formula, method, remark, "energy cost per atom of placing the first monolayer in the second layer, with the substrate's top layer above it [eV]"
coherently strained Co on V(110), r2SCAN+rVV10, this method missed its lab check on wetting; the slab's magnetism may be an artefact, 0.32